Computed values

BeAl$_{2}$SiO$_{6}$ in P4$_{2}$/nmc, no. 137 by r2SCAN → incompressibility 220 GPa
SrCuPF in P4/nmm by r2SCAN+rVV10 → incompressibility 78 GPa
TaMoN in P4/nmm, no. 129 by r2SCAN → incompressibility 323 GPa
La$_{4}$Al$_{3}$ in P6/mmm, no. 191 by PBEsol → incompressibility 50 GPa
Mg$_{3}$Zr$_{8}$N$_{11}$ in R$\bar{3}$m, no. 166 by r2SCAN → incompressibility 218 GPa
Mg$_{3}$Rh$_{4}$Al in Im$\bar{3}$m, no. 229 by PBEsol → incompressibility 150 GPa
WRuP in Pnma by r2SCAN → incompressibility 300 GPa
SrLaNbVO$_{6}$ in Pc, no. 7 by r2SCAN+U → incompressibility 155 GPa
Pt2HfO6 in P42/mnm by r2SCAN → incompressibility 246 GPa
Hf3B4N in R-3m by r2SCAN → incompressibility 261 GPa
InBi$_{3}$ in Im$\bar{3}$m, no. 229 by r2SCAN+rVV10 → incompressibility 52 GPa
delafossite CuScO2 in R-3m by r2SCAN+U+rVV10 → incompressibility 151 GPa
Sc3B3N in C2/m by PBEsol → incompressibility 175 GPa
Ca$_{6}$Ti$_{3}$Ta$_{5}$N$_{14}$ in P2/m, no. 10 by r2SCAN → incompressibility 218 GPa
CuNi$_{4}$O$_{5}$ in P$\bar{1}$, no. 2 by r2SCAN+U+rVV10 → incompressibility 211 GPa
ErLuTe2 in R-3m by PBEsol → incompressibility 73 GPa
BeMnO2 in I-42d by r2SCAN+U → incompressibility 164 GPa
DyAl$_{2}$C$_{2}$ in P$\bar{3}$m1, no. 164 by r2SCAN → incompressibility 162 GPa
Mn$_{5}$Fe$_{3}$Si$_{16}$ in Cm, no. 8 by r2SCAN → incompressibility 170 GPa
Na$_{3}$SrTa$_{4}$O$_{12}$ in Im$\bar{3}$, no. 204 by r2SCAN → incompressibility 150 GPa
Y$_{2}$(CN$_{2}$)$_{3}$ in C2/m, no. 12 by r2SCAN → incompressibility 109 GPa
NaPrGeTeS$_{2}$ in P3m1, no. 156 by r2SCAN+rVV10 → incompressibility 41 GPa
Sc$_{3}$Zr$_{4}$Tc$_{16}$Al in P3m1, no. 156 by PBEsol → incompressibility 222 GPa
La$_{3}$Ga$_{3}$Al$_{2}$SnO$_{14}$ in P321, no. 150 by r2SCAN → incompressibility 139 GPa